Relaxed structures from a DFT study of one added water molecule (whole or as two hydroxyls) in amorphous In-Ga-Zn oxide (In:Ga:Zn = 1:4:1)

They can include metastable forms and reference structures, such as a clean host or a free molecule. Learned potentials proposed many of the starting structures, and made any amorphous part.

A periodic cell (Ga48H2In12O103Zn12), relaxed in r2SCAN:
177
Lattice="12.9534 0 0 0 12.9534 0 0 0 12.9534" pbc="T T T"
O 12.196 5.194 0.027
O 6.065 10.498 0.005
O 4.689 5.436 0.08
O 3.679 12.057 0.075
Ga 0.137 10.081 0.277
O 1.728 9.104 0.423
O 8.879 9.123 0.542
O 9.953 6.553 0.766
O 2.613 3.455 0.947
Ga 2.841 5.368 1.111
O 7.357 6.407 1.349
Zn 10.696 8.325 1.359
O 1.205 0.196 1.524
Zn 7.457 9.984 1.544
H 4.721 10.065 1.527
In 7.209 1.832 1.626
Ga 9.753 12.498 1.617
O 5.891 3.422 1.681
O 10.208 3.735 1.684
Zn 5.502 6.653 1.655
O 9.185 1.328 1.764
O 12.63 10.732 1.894
In 2.844 11.895 1.939
In 12.371 4.691 1.983
Zn 2.828 8.525 2.004
O 12.657 2.673 2.12
O 3.666 6.763 2.089
O 4.048 10.112 2.231
O 11.334 0.187 2.298
O 8.303 11.583 2.293
O 1.347 5.449 2.36
In 1.715 2.068 2.487
Ga 10.892 2.061 2.487
In 9.218 5.434 2.541
O 3.485 0.711 2.931
O 6.414 8.962 2.86
Ga 12.911 12.346 2.979
O 11.38 8.555 3.104
O 6.551 0.817 3.366
Zn 6.048 4.368 3.385
O 1.635 8.152 3.432
O 11.232 5.555 3.479
O 1.645 11.236 3.481
O 8.907 7.258 3.57
In 0.181 9.585 3.659
O 7.973 4.116 3.806
Ga 4.865 1.407 3.881
Ga 1.791 6.397 3.861
Ga 7.161 7.627 3.878
Ga 7.696 12.339 3.857
O 5.883 6.269 3.987
Zn 5.027 9.826 4.043
O 0.812 0.719 4.054
O 4.627 3.215 4.084
O 11.003 2.264 4.347
O 1.591 3.264 4.258
Ga 10.1 8.409 4.389
O 12.06 11.366 4.565
O 3.199 5.621 4.828
O 6.636 11.179 4.809
Zn 2.392 12.597 4.795
O 9.185 12.755 4.832
Zn 12.932 2.251 4.857
O 9.306 9.962 4.939
Ga 3.131 3.777 5.012
Ga 11.793 6 5.137
O 4.086 8.405 5.173
O 3.742 11.017 5.211
O 0.668 6.243 5.386
Ga 4.609 6.673 5.353
Ga 10.084 1.274 5.547
O 4.42 0.82 5.594
Ga 8.108 3.875 5.617
O 7.276 8.185 5.662
O 11.044 7.59 5.763
O 1.015 9.604 5.803
Ga 10.202 11.392 5.885
Ga 2.866 9.554 6.02
Ga 7.643 9.988 6.02
Ga 0.128 11.222 6.13
O 8.934 2.423 6.416
O 6.358 3.325 6.356
O 11.344 4.77 6.413
In 5.257 11.945 6.351
O 8.489 5.445 6.464
O 1.437 12.447 6.545
H 5.977 4.19 6.622
O 3.508 3.26 6.749
O 10.858 0.114 6.763
O 12.766 2.11 6.795
Ga 4.993 2.018 6.942
O 5.441 5.949 6.872
O 11.562 10.618 7.008
O 6.032 10.132 7.062
Ga 1.305 6.193 7.157
O 8.79 10.893 7.215
In 7.226 6.917 7.325
O 6.387 0.646 7.402
In 11.693 8.689 7.518
Ga 12.296 3.687 7.606
Ga 0.79 0.772 7.677
O 1.03 4.458 7.739
O 3.018 6.506 7.666
In 10.049 5.659 7.877
O 2.995 9.445 7.882
O 0.182 7.3 8.111
In 7.998 1.708 8.19
O 4.338 12.014 8.24
Ga 2.395 3.318 8.274
O 10.169 7.674 8.447
Ga 4.476 5.483 8.487
Ga 11.039 0.173 8.677
O 4.43 1.709 8.718
O 7.275 8.457 8.773
Ga 6.189 9.934 8.848
O 12.838 12.534 8.761
O 1.547 1.855 8.933
O 5.974 4.217 8.947
O 9.173 0.165 8.97
O 11.302 4.415 8.987
Ga 8.649 11.343 9
O 8.262 6.13 9.095
Zn 3.312 7.899 9.051
Ga 3.361 10.759 9.077
Ga 5.56 0.121 9.217
O 8.662 3.368 9.265
O 11.446 1.879 9.398
O 3.467 4.203 9.437
O 6.868 11.551 9.498
O 12.464 9.54 9.582
Ga 8.838 7.99 9.73
O 4.753 6.763 9.81
Ga 4.933 3.003 9.911
Ga 7.504 4.684 9.896
Ga 0.198 7.874 9.902
O 6.674 1.558 10.027
Ga 10.336 3.212 10.081
O 4.776 9.729 10.063
O 9.075 9.893 10.125
Ga 12.944 11.249 10.15
O 2.106 11.451 10.185
O 11.02 11.91 10.348
O 1.937 8.12 10.421
Zn 0.297 2.053 10.505
O 12.407 6.521 10.886
O 4.73 12.683 10.871
O 1.255 3.686 11.223
O 10.011 4.435 11.449
O 9.459 7.358 11.377
Ga 2.934 12.603 11.375
O 9.444 1.653 11.484
O 6.653 5.084 11.464
Ga 10.693 0.284 11.609
Ga 7.601 1.456 11.587
Ga 5.354 6.501 11.55
O 2.033 1.186 11.741
O 4.565 2.92 11.733
Ga 0.588 5.296 11.763
O 6.74 7.845 11.808
Ga 5.5 9.236 11.757
In 10.073 10.09 11.892
O 12.106 1.368 11.976
Ga 10.791 6.073 12.005
O 0.261 11.458 12.004
Ga 2.703 2.891 12.14
Ga 2.426 7.928 12.154
O 4.24 8.037 12.349
Ga 5.479 12.19 12.499
O 2.02 6.161 12.554
O 7.527 2.95 12.696
O 11.65 9.038 12.723
Zn 0.41 0.319 12.836
Ga 5.853 3.958 12.83
O 9.984 11.993 12.822
O 6.798 0.411 12.928
Zn 9.53 3.274 12.912
Ga 8.275 7.383 12.944

A periodic cell (Ga48H2In12O103Zn12), relaxed in HSE06:
177
Lattice="12.9534 0 0 0 12.9534 0 0 0 12.9534" pbc="T T T"
O 6.047 10.493 0.006
O 12.206 5.234 0.052
O 4.7 5.436 0.083
O 3.68 12.076 0.077
Ga 0.138 10.071 0.261
O 1.715 9.08 0.402
O 8.865 9.119 0.538
O 9.946 6.552 0.769
O 2.612 3.452 0.95
Ga 2.831 5.365 1.116
O 7.36 6.415 1.361
Zn 10.697 8.316 1.357
O 1.217 0.214 1.518
H 4.715 10.077 1.523
In 7.202 1.813 1.61
Zn 5.496 6.645 1.647
Zn 7.456 9.993 1.552
Ga 9.754 12.513 1.615
O 5.915 3.418 1.677
O 10.202 3.74 1.695
O 9.179 1.335 1.765
O 12.669 10.741 1.876
In 2.853 11.921 1.939
In 12.373 4.695 1.99
Zn 2.82 8.531 1.991
O 3.655 6.762 2.078
O 12.653 2.689 2.152
O 4.043 10.122 2.221
O 11.331 0.195 2.297
O 8.315 11.593 2.301
O 1.347 5.439 2.368
In 1.71 2.069 2.49
Ga 10.889 2.067 2.499
In 9.231 5.443 2.554
O 3.49 0.72 2.938
O 6.425 8.976 2.88
Ga 12.916 12.351 2.968
O 11.376 8.592 3.1
O 6.553 0.81 3.351
Zn 6.074 4.359 3.39
O 1.615 8.149 3.407
O 11.242 5.576 3.471
O 1.668 11.243 3.466
O 8.913 7.267 3.578
In 0.194 9.599 3.64
O 7.992 4.141 3.831
Ga 4.874 1.406 3.882
Ga 1.796 6.405 3.854
Ga 7.166 7.631 3.882
Ga 7.7 12.342 3.863
O 0.815 0.718 4.039
O 5.886 6.276 3.981
Zn 5.019 9.831 4.041
O 4.648 3.211 4.089
O 1.614 3.246 4.258
O 10.994 2.249 4.357
Ga 10.104 8.431 4.384
O 12.091 11.36 4.535
Zn 12.934 2.243 4.848
O 3.202 5.623 4.822
O 6.645 11.192 4.826
Zn 2.387 12.591 4.793
O 9.175 12.754 4.858
Ga 3.147 3.779 5.001
O 9.305 9.97 4.952
Ga 11.798 6.03 5.126
O 4.082 8.405 5.173
O 3.756 11.022 5.227
Ga 4.613 6.675 5.343
O 0.672 6.253 5.377
O 4.456 0.818 5.595
Ga 10.079 1.269 5.561
Ga 8.111 3.875 5.635
O 7.282 8.183 5.669
O 11.052 7.614 5.753
O 1.041 9.616 5.786
Ga 10.179 11.392 5.92
Ga 2.88 9.562 6.029
Ga 7.642 9.986 6.024
Ga 0.133 11.215 6.103
O 8.93 2.419 6.431
O 6.36 3.33 6.368
O 11.342 4.806 6.401
In 5.268 11.946 6.361
O 8.481 5.444 6.484
O 1.412 12.461 6.534
H 5.986 4.187 6.65
O 3.505 3.247 6.736
O 10.849 0.106 6.776
O 12.741 2.115 6.791
Ga 4.999 2.016 6.946
O 5.435 5.971 6.877
O 11.573 10.602 6.976
Ga 1.296 6.201 7.148
O 6.044 10.137 7.069
O 8.796 10.868 7.237
In 7.221 6.92 7.328
O 6.394 0.65 7.415
In 11.681 8.69 7.521
Ga 12.287 3.707 7.572
Ga 0.766 0.775 7.672
O 1.019 4.463 7.717
O 3.004 6.502 7.667
In 10.043 5.668 7.869
O 3.014 9.452 7.887
O 0.171 7.304 8.101
In 8.001 1.696 8.203
Ga 2.382 3.321 8.246
O 4.357 12.01 8.244
O 10.171 7.668 8.449
Ga 4.464 5.49 8.484
Ga 11.036 0.176 8.69
O 4.437 1.708 8.717
O 7.282 8.45 8.778
O 12.834 12.536 8.765
O 1.53 1.867 8.91
O 5.953 4.222 8.947
O 11.269 4.395 8.948
Ga 6.201 9.93 8.851
O 9.171 0.155 8.965
Zn 3.295 7.894 9.049
Ga 8.656 11.334 9.017
O 8.259 6.123 9.088
Ga 3.38 10.761 9.083
Ga 5.569 0.122 9.221
O 8.641 3.351 9.291
O 11.434 1.869 9.427
O 3.451 4.2 9.411
O 6.878 11.54 9.502
O 12.47 9.532 9.568
Ga 8.843 7.981 9.735
O 4.737 6.755 9.816
Ga 4.907 3.013 9.903
Ga 7.486 4.683 9.881
Ga 0.186 7.862 9.894
O 6.678 1.543 10.029
Ga 10.328 3.211 10.074
O 4.792 9.73 10.066
O 9.086 9.885 10.143
Ga 12.933 11.242 10.14
O 2.123 11.452 10.182
O 11.016 11.913 10.344
O 1.921 8.094 10.418
Zn 0.296 2.053 10.51
O 12.402 6.509 10.883
O 4.737 12.673 10.871
O 1.245 3.685 11.242
O 9.442 7.329 11.38
Ga 2.944 12.605 11.367
O 9.436 1.634 11.497
O 10.057 4.41 11.464
O 6.645 5.074 11.454
Ga 5.353 6.494 11.549
Ga 10.697 0.283 11.607
Ga 7.599 1.452 11.585
O 2.043 1.185 11.729
O 4.551 2.936 11.723
Ga 0.582 5.296 11.773
O 6.728 7.837 11.822
Ga 5.495 9.227 11.759
In 10.047 10.094 11.92
O 12.114 1.347 11.984
Ga 10.786 6.065 12.014
O 0.267 11.439 11.984
Ga 2.694 2.889 12.146
Ga 2.423 7.911 12.143
O 4.231 8.032 12.336
Ga 5.475 12.184 12.5
O 2.021 6.149 12.553
O 7.521 2.941 12.691
O 11.631 9.054 12.723
Zn 0.427 0.29 12.821
Ga 5.853 3.953 12.827
O 9.99 11.993 12.825
O 6.792 0.408 12.924
Zn 9.526 3.26 12.918
Ga 8.27 7.377 12.95

A periodic cell (Ga48H2In12O103Zn12), relaxed in r2SCAN:
177
Lattice="12.9534 0 0 0 12.9534 0 0 0 12.9534" pbc="T T T"
Ga 8.25 7.394 0.001
O 4.662 5.448 0.113
O 3.667 12.046 0.05
O 1.712 9.023 0.352
Ga 0.277 10.182 0.362
O 8.838 9.123 0.54
H 0.226 7.145 0.61
O 9.914 6.499 0.735
O 2.667 3.449 0.872
Ga 2.877 5.363 1.095
Zn 10.751 8.225 1.311
O 7.32 6.451 1.386
O 12.648 7.123 1.419
Zn 7.37 10.01 1.482
O 1.264 0.308 1.567
In 7.213 1.823 1.635
Ga 9.688 12.5 1.641
O 5.891 3.42 1.716
O 10.22 3.732 1.691
Zn 5.455 6.77 1.708
O 9.195 1.321 1.891
In 12.377 4.757 1.899
In 2.866 11.969 1.94
Zn 2.814 8.635 2.006
O 11.391 0.132 2.126
O 3.583 6.824 2.106
H 0.346 7.463 2.121
O 0.619 10.812 2.12
O 12.71 2.714 2.18
O 8.281 11.557 2.344
In 1.831 2.192 2.443
O 1.46 5.213 2.43
Ga 10.939 2.066 2.454
O 3.688 10.235 2.512
In 9.22 5.434 2.593
O 3.578 0.819 2.826
O 6.35 8.953 2.798
O 11.171 8.992 3.008
Ga 12.912 12.461 2.954
O 1.331 7.99 3.189
O 6.575 0.811 3.386
Zn 6.094 4.419 3.391
O 11.256 5.592 3.462
O 8.915 7.298 3.578
Ga 1.863 6.339 3.827
Ga 7.151 7.659 3.837
In 0.057 9.5 3.778
Ga 4.914 1.45 3.881
O 7.988 4.146 3.872
O 5.855 6.32 3.949
Zn 4.953 9.884 3.911
Ga 7.671 12.315 3.908
O 1.03 0.555 4.078
O 4.749 3.246 4.197
O 11.164 2.043 4.307
O 1.729 3.115 4.342
Ga 10.038 8.534 4.358
O 12.254 11.418 4.419
O 3.253 5.639 4.834
O 6.551 11.161 4.82
Zn 0.102 2.145 4.855
O 9.117 12.771 4.944
O 9.197 10.011 5.02
Ga 3.22 3.808 5.064
Ga 11.829 6.065 5.113
O 4 8.453 5.098
Zn 2.571 12.873 5.087
O 3.597 11.15 5.247
O 0.721 6.244 5.364
Ga 4.635 6.749 5.365
O 4.368 0.847 5.588
Ga 10.146 1.269 5.582
O 11.215 7.768 5.585
O 7.212 8.164 5.643
Ga 8.035 3.837 5.706
O 1.054 9.714 5.679
Ga 2.883 9.608 6.04
Ga 7.517 9.95 6.051
Ga 0.097 11.31 6.095
Ga 9.99 11.413 6.085
O 11.39 4.902 6.444
In 5.215 11.936 6.387
O 9.199 2.542 6.465
O 8.494 5.448 6.481
O 6.624 2.949 6.551
O 1.379 12.5 6.626
O 10.853 0.061 6.813
O 12.71 2.106 6.788
O 3.544 3.298 6.793
Ga 5.045 2.076 6.933
O 5.417 6.078 6.896
O 11.531 10.575 6.851
O 5.905 10.072 7.078
Ga 1.306 6.185 7.157
In 7.238 6.896 7.34
O 8.646 10.858 7.307
O 6.362 0.455 7.455
In 11.665 8.686 7.508
Ga 12.296 3.719 7.569
O 1.04 4.443 7.735
O 3.006 6.479 7.684
Ga 0.696 0.796 7.763
In 10.003 5.59 7.931
O 2.907 9.429 7.881
In 7.899 1.789 8.028
O 0.167 7.311 8.098
Ga 2.416 3.317 8.308
O 4.241 12.003 8.256
O 10.126 7.666 8.37
Ga 4.518 5.458 8.473
O 4.444 1.718 8.688
Ga 10.969 0.159 8.753
O 7.283 8.47 8.761
O 12.772 12.502 8.793
Ga 6.137 9.894 8.866
O 9.096 0.194 8.951
O 1.516 1.874 8.96
O 6.007 4.265 8.995
O 11.308 4.364 9.003
Zn 3.342 7.875 9.03
O 8.272 6.148 9.15
Ga 3.3 10.73 9.09
Ga 8.548 11.386 9.081
Ga 5.52 0.106 9.204
O 8.641 3.367 9.221
O 11.436 1.836 9.464
O 3.504 4.189 9.457
O 12.455 9.561 9.595
O 6.778 11.498 9.575
Ga 8.848 8.018 9.724
O 4.754 6.744 9.82
Ga 5.005 2.986 9.898
Ga 0.201 7.892 9.887
O 6.651 1.585 10.016
Ga 7.542 4.688 9.958
Ga 10.276 3.159 10.07
O 4.705 9.681 10.061
O 9.088 9.92 10.134
Ga 12.926 11.265 10.221
O 2.055 11.425 10.212
O 1.948 8.072 10.386
O 11.004 11.938 10.435
Zn 0.26 2.086 10.536
O 4.693 12.724 10.861
O 12.405 6.588 10.956
O 1.301 3.691 11.153
O 9.838 4.473 11.362
O 9.501 7.421 11.38
Ga 2.907 12.594 11.373
O 9.435 1.699 11.486
O 6.671 5.095 11.528
Ga 7.582 1.489 11.572
Ga 5.37 6.496 11.552
Ga 10.686 0.332 11.677
O 2.027 1.199 11.73
O 4.608 2.926 11.727
Ga 0.554 5.246 11.708
O 6.742 7.848 11.794
Ga 5.488 9.239 11.766
In 10.006 10.137 11.947
Ga 10.732 6.024 11.958
O 12.083 1.435 12.055
Ga 2.752 2.894 12.066
Ga 2.456 7.882 12.107
O 0.305 11.554 12.086
O 4.253 8.007 12.356
Ga 5.466 12.205 12.473
O 1.902 6.167 12.617
O 7.534 2.955 12.734
O 12.095 4.912 12.81
O 6.161 10.545 12.829
O 9.868 12.059 12.834
Zn 0.447 0.428 12.871
O 6.784 0.438 12.921
Zn 9.516 3.35 12.905
Ga 5.846 3.969 12.87
O 11.652 9.352 12.907

A periodic cell (Ga48H2In12O103Zn12), relaxed in HSE06:
177
Lattice="12.9534 0 0 0 12.9534 0 0 0 12.9534" pbc="T T T"
Ga 8.25 7.39 0.011
O 3.68 12.062 0.039
O 4.667 5.446 0.117
O 1.707 9.024 0.34
Ga 0.268 10.174 0.349
O 8.828 9.121 0.541
H 0.244 7.139 0.631
O 9.915 6.502 0.749
O 2.659 3.455 0.877
Ga 2.873 5.371 1.098
Zn 10.764 8.223 1.325
O 7.322 6.456 1.391
O 12.662 7.143 1.432
Zn 7.37 10.018 1.491
O 1.273 0.305 1.559
In 7.205 1.801 1.61
Ga 9.694 12.515 1.638
O 5.915 3.413 1.707
O 10.218 3.733 1.705
Zn 5.454 6.767 1.701
O 9.19 1.33 1.874
In 12.385 4.75 1.918
In 2.893 11.999 1.923
Zn 2.805 8.649 1.999
O 11.386 0.146 2.147
O 3.582 6.834 2.093
H 0.353 7.475 2.133
O 0.594 10.814 2.097
O 12.711 2.717 2.206
O 8.292 11.572 2.347
In 1.831 2.185 2.436
O 1.456 5.23 2.432
Ga 10.935 2.073 2.469
O 3.661 10.261 2.525
In 9.237 5.438 2.608
O 3.593 0.836 2.802
O 6.358 8.965 2.819
Ga 12.919 12.464 2.941
O 11.188 8.965 3.038
O 1.338 8.001 3.198
O 6.577 0.809 3.369
Zn 6.118 4.408 3.391
O 11.264 5.592 3.464
O 8.915 7.3 3.583
Ga 1.857 6.348 3.83
Ga 7.152 7.66 3.844
In 0.072 9.518 3.758
Ga 4.92 1.45 3.872
O 8.003 4.171 3.895
O 5.856 6.323 3.95
Zn 4.941 9.885 3.91
Ga 7.678 12.322 3.91
O 1.05 0.545 4.064
O 4.761 3.244 4.194
O 11.155 2.038 4.317
O 1.744 3.105 4.322
Ga 10.037 8.529 4.374
O 12.277 11.419 4.406
Zn 0.109 2.132 4.841
O 3.249 5.641 4.83
O 6.566 11.175 4.831
Ga 3.226 3.807 5.046
O 9.206 10.014 5.026
O 9.117 12.769 4.956
Ga 11.824 6.074 5.115
O 4.006 8.453 5.107
Zn 2.578 12.87 5.109
O 3.613 11.151 5.267
O 0.714 6.253 5.364
Ga 4.633 6.748 5.357
O 4.386 0.842 5.576
Ga 10.145 1.263 5.592
O 11.179 7.748 5.618
Ga 8.037 3.837 5.722
O 7.233 8.165 5.651
O 1.073 9.725 5.656
Ga 2.892 9.61 6.044
Ga 7.529 9.954 6.051
Ga 0.105 11.301 6.08
Ga 9.992 11.411 6.096
O 11.377 4.909 6.435
In 5.232 11.934 6.391
O 9.184 2.527 6.471
O 8.48 5.444 6.505
O 6.623 2.95 6.561
O 1.359 12.509 6.623
O 10.853 0.055 6.82
O 12.705 2.111 6.779
O 3.527 3.277 6.771
O 11.544 10.561 6.83
Ga 5.044 2.074 6.926
O 5.402 6.112 6.908
O 5.928 10.08 7.08
Ga 1.288 6.187 7.158
In 7.231 6.901 7.342
O 8.668 10.837 7.321
O 6.367 0.456 7.451
Ga 12.277 3.721 7.55
In 11.651 8.69 7.519
O 1.018 4.446 7.723
O 2.984 6.471 7.69
Ga 0.678 0.8 7.761
In 10.003 5.614 7.919
O 2.921 9.434 7.883
In 7.892 1.787 8.033
O 0.157 7.32 8.095
Ga 2.399 3.321 8.28
O 4.261 11.993 8.253
O 10.137 7.665 8.399
Ga 4.502 5.466 8.476
O 4.449 1.713 8.676
Ga 10.963 0.17 8.759
O 7.287 8.461 8.771
O 12.767 12.512 8.8
O 9.091 0.192 8.938
O 1.504 1.885 8.943
Ga 6.152 9.895 8.865
O 5.981 4.269 8.989
O 11.27 4.356 8.968
Zn 3.317 7.868 9.03
O 8.269 6.142 9.141
Ga 3.317 10.73 9.092
Ga 8.562 11.38 9.089
Ga 5.529 0.106 9.195
O 8.612 3.347 9.255
O 3.489 4.179 9.429
O 11.426 1.844 9.47
O 12.457 9.557 9.59
O 6.793 11.494 9.569
Ga 8.847 8.011 9.738
O 4.731 6.737 9.831
Ga 4.983 2.985 9.885
Ga 7.515 4.69 9.935
Ga 0.187 7.884 9.888
O 6.641 1.58 10.012
Ga 10.265 3.166 10.064
O 4.724 9.685 10.059
O 9.091 9.916 10.157
Ga 12.915 11.262 10.209
O 2.071 11.431 10.205
O 1.93 8.061 10.391
O 10.994 11.947 10.42
Zn 0.259 2.091 10.534
O 4.704 12.714 10.85
O 12.4 6.575 10.954
O 1.295 3.696 11.171
O 9.886 4.449 11.385
O 9.482 7.392 11.39
Ga 2.924 12.6 11.357
O 9.431 1.681 11.491
O 6.657 5.085 11.514
Ga 7.582 1.492 11.557
Ga 5.366 6.491 11.553
Ga 10.689 0.329 11.671
O 2.043 1.198 11.725
O 4.593 2.941 11.714
Ga 0.554 5.251 11.724
O 6.732 7.837 11.807
Ga 5.488 9.23 11.762
O 12.095 1.412 12.049
Ga 10.732 6.016 11.978
In 9.983 10.136 11.973
Ga 2.745 2.898 12.073
Ga 2.454 7.881 12.103
O 0.301 11.534 12.065
O 4.246 8.009 12.345
Ga 5.476 12.198 12.457
O 1.905 6.17 12.619
O 7.527 2.947 12.723
Zn 0.469 0.402 12.848
O 12.113 4.943 12.846
O 6.151 10.539 12.825
O 9.893 12.055 12.841
O 6.786 0.435 12.903
Zn 9.511 3.331 12.915
Ga 5.844 3.965 12.863
O 11.634 9.358 12.909
